Computed values

Calculations on O at the Σ11 (113)[11̄0] STGB of Ir (fcc) (solute coverage 1.17 atoms/nm²) with PBEsol (remark: the same calculation in r2SCAN missed its lab check) yield a segregation energy from its most stable site in bulk Ir (negative if bound) (most stable site) of -0.71 eV.